F$_7$Mn$_{12}$O$_{17}$ [P1, no. 1] by HSE06 → calculated E$_g$ (direct) 1.10 eV
F$_6$HgLiRh [P-31c, no. 163] by HSE06 → calculated E$_g$ (direct) 3.59 eV, calculated band gap including spin-orbit coupling 3.50 eV, calculated spin-orbit-corrected direct band-gap energy 3.50 eV
Cl$_6$CsKZr [P-31c, no. 163] by HSE06 → calculated E$_g$ (direct) 5.21 eV, calculated band gap including spin-orbit coupling 5.15 eV
Rb3Bi(PO4)2 [P-3m1] by r2SCAN → calculated E$_g$ (direct) 4.52 eV, calculated band gap including spin-orbit coupling 3.42 eV
Ac$_2$GeMoO$_8$ [I-4, no. 82] by HSE06 → calculated E$_g$ (direct) 3.97 eV, calculated band gap including spin-orbit coupling 3.85 eV, calculated spin-orbit-corrected direct band-gap energy 3.90 eV
HfLi$_4$S$_4$ [C2/m, no. 12] by r2SCAN → calculated E$_g$ (direct) 1.77 eV, calculated band gap including spin-orbit coupling 1.77 eV
C$_6$H$_{14}$ClNO [P2$_1$, no. 4] by HSE06 → calculated E$_g$ (direct) 6.87 eV, calculated band gap including spin-orbit coupling 6.84 eV
ordered Sr$_{0.5}$Ca$_{0.5}$WO$_4$ [I-4m2, no. 119] by HSE06 → calculated E$_g$ (direct) 6.09 eV, calculated band gap including spin-orbit coupling 6.09 eV, calculated spin-orbit-corrected direct band-gap energy 6.09 eV